Computed values

Compound; Case; Method; Remark; Enthalpy of mixing from the two-dimensional end members MoO2 and NbO2 of the same structure type [meV/atom]
Nb3MoO8; sheet; MACE-MPA-0 (machine-learned potential); doubtful: the cell and its end members may not have kept one structure; 25.80